r2SCAN predicts that Ti2Be17 [P63/mmc] has a Bader volume averaged over Ti sites of 10.6 Å3 and a Bader volume averaged over Be sites of 4.3 Å3.

r2SCAN gives LuGa [Cmcm] a Bader volume averaged over Lu sites of 17.1 Å3 and a Bader volume averaged over Ga sites of 26.9 Å3.

r2SCAN predicts that Pd₃Si [I4̄, #82] has a Bader volume averaged over Pd sites of 15.7 Å3 and a Bader volume averaged over Si sites of 10.0 Å3.

r2SCAN+U+rVV10 predicts that MnSb₂F₁₂ [P1̄, #2] has a Bader volume averaged over Mn sites of 9.9 Å3, a Bader volume averaged over Sb sites of 8.3 Å3 and a Bader volume averaged over F sites of 14.4 Å3.